t-phase Hf0.5Zr0.5O2 (P42/nmc) with 3.12% Zn (cation-site basis) and 1.56% compensating O vacancies (O-site basis), clamped to the polar phase's (111) plane at 0% biaxial strain, in its own lowest orientation, one quasi-random Zr16Hf15ZnO63 cell / r²SCAN+rVV10 / mean bond length of Zn 1.965 Å
Hf0.5Zr0.5O2 (polar orthorhombic Pca2₁) doped with Er on 6.25% of the cation sublattice and charge-balanced by vacancies on 1.56% of O sites, clamped to the polar phase's (001) plane at 0% biaxial strain, in its own lowest orientation, one quasi-random Hf15Zr15Er2O63 cell / r²SCAN+rVV10 / volume per cation site 33.83 Å³ / mean in-plane stress (positive if tensile) 0.0 GPa
outward diffusion of F at the Si-terminated ZrSi2(021) surface, axes c < a < b, 1.6 F atoms/nm², from its most stable site up to 2.58 Å deep to that on the surface / RPBE on rescaled rev-vdW-DF2 geometries (remark: not checked against measurements) / overall barrier (without zero-point energy) 0.27 eV
the gas-phase ligand exchange RhF6 + BCl3 → RhClF5 + BCl2F / ωB97X-D3(BJ) / Rh-Cl distance (new bond in the first product) 2.37 Å / Rh-Cl Mayer bond order (new bond in the first product) 0.64 / Hirshfeld charge on the Rh in the first product 0.86 e / B-F distance (new bond in the second product) 1.32 Å / B-F Mayer bond order (new bond in the second product) 1.27 / Hirshfeld charge on the B in the second product 0.25 e